Compound, Space group, Case, Functional, Remark, γ_surf [J m⁻²]
Ca3Pt4Si2, C2/m, "(010) surface, 6.4 Å film", r²SCAN, -, 1.16
PbNiTh(110), F4̄3m, thickness t = 13.9 Å, HSEsol+SOC, doubtful: it includes the strain energy of another functional's geometry, 1.48